| formula | symmetry | system | lab value | theory | theoretical smallest direct gap [eV] |
|---|---|---|---|---|---|
| 15R-silicon carbide | R3m | +1.6% uniaxial deformation along [1-100] | unstrained SiC (cubic, F-43m): smallest direct gap 6.0 eV (300 K) | r²SCAN | 3.631 |